Computed values

crystal & symmetry & method & calculated band gap [eV] \\
\hline
orthorhombic CaZrO3 & #62 & DD-r2SCANH & 6.48 \\